Simulation summary

At the detailed balance with unit sticking on RPBE//rev-vdW-DF2 level, Cl_ad on the Al/Ni-terminated (110) facet of NiAl (remark: the same calculation in rev-vdW-DF2 missed its lab check on binding energies) shows a log10 of the desorption rate constant in s⁻¹ (200 °C) of -15.1, a log10 of the desorption rate constant in s⁻¹ (300 °C) of -10.0 and a log10 of the desorption rate constant in s⁻¹ (400 °C) of -6.4. At the r2SCAN meta-GGA level, N in an interstitial position (N$_{\mathrm{i}}$) in monoclinic HfO$_{2}$ (μ$_{tot}$(q = +1) = 0 μB, μ$_{tot}$(q = 0) = 1 μB, q = +1 in a metastable atomic configuration) (remark: a lower electronic state was found; one vibration describes it poorly; such values missed their lab check) shows a Huang Rhys factor (charge +1, from the geometry of charge 0) of 40, an effective phonon energy (charge +1, along the +1/0 configuration coordinate) of 38 meV and an effective phonon energy (charge 0, along the +1/0 configuration coordinate) of 31 meV. According to HSE06 on r2SCAN+rVV10 geometries, polar orthorhombic (Pca21) ZrO2 with Pb on 3.12% of the cation sites and compensating vacancies on 1.56% of the O sites (stress-free, one quasi-random Zr31PbO63 cell, lowest unconstrained path found for polarization reversal in 32 formula units) (remark: not checked against measurements) has a switching barrier of 37.6 meV per formula unit. At the transition-state theory on r2SCAN+rVV10 level, the reaction O-H* + MoOCl4 → O-MoOCl3* + HCl on α-cristobalite SiO$_{2}$(101) with 4.9 Q³ silanols per nm² (10 Pa gas pressure, 1.63 nm² cell) (remark: this method missed its lab check on sticking probabilities; a lower path may exist) shows a Arrhenius activation energy of the reaction from the adsorbed state (250 °C) of 0.64 eV, a log10 of the prefactor of the reaction from the adsorbed state in s⁻¹ (250 °C) of 12.9, a log10 of the rate constant of the reaction from the adsorbed state in s⁻¹ (250 °C) of 6.7, a log10 of the reverse rate constant in s⁻¹ (250 °C) of 7.9 and a log10 of the reaction probability per collision (250 °C) of -2.7.